Computed values

## B1 magnesia, missing oxygen atom (VO), charge +1, spin 1/2, about Oh symmetry, nucleus: Mg with 5 O at 2.01 to 2.09 Å, with the most spin, mean of 6 alike
HSE06 results
remark: the isotropic part lacks core polarization
²⁵Mg Fermi contact term a_iso: -10.3 MHz
dipolar hyperfine constant b(²⁵Mg) with A∥ = a + 2b: -1.35 MHz